Calculated properties

## the gas-phase dissociative ionization e⁻ + GeHI2 → GeHI⁺ + I + 2 e⁻
PBE0-D3(BJ)//ωB97X-D3(BJ) results
remark: not checked against measurements
thermochemical threshold energy at 0 K: 10.42 eV

## amorphous In-Ga-Zn oxide (In:Ga:Zn = 2:1:3), In atom (bonded to 6 O at 2.10 to 2.44 Å), defect-free, quenched sample 1
DFT-r2SCAN results
remark: such values missed their lab check, which had only other elements; a learned potential made the glass
quadrupole coupling C_Q of ¹¹⁵In: 357 MHz
field-gradient asymmetry η: 0.25

## the reaction SiBr* → Br* + Si* on Si-terminated TaSi2(10-12)
RPBE//rev-vdW-DF2 results
remark: not checked against measurements
reaction energy (each species adsorbed separately): -0.07 eV

## F-covered Mo(110) (8.0 F atoms per nm² on the terrace), etch step *MoOF2 + *F → MoOF3(g) (the Mo is an adatom, and takes F from the terrace), lateral cell area of 1.12 nm²
rev-vdW-DF2//r²SCAN+rVV10 results
remark: not checked against measurements; a structure isn't fully relaxed; the open-shell product is less sure
desorption energy of the gaseous product: 3.36 eV
desorption energy of the gaseous product (from its lowest adsorbed form found): 3.70 eV